## C15 ScAl₂
r²SCAN results
shear modulus: 80 GPa
Young's modulus: 187 GPa

## RbHI2 (I4/mcm)
r²SCAN results
shear modulus: 5 GPa
Young's modulus: 14 GPa

## ZrMoAl (Amm2)
r²SCAN results
shear modulus: 66 GPa
Young's modulus: 172 GPa

## La3Dy (I4/mmm)
r²SCAN results
shear modulus: 12 GPa
Young's modulus: 32 GPa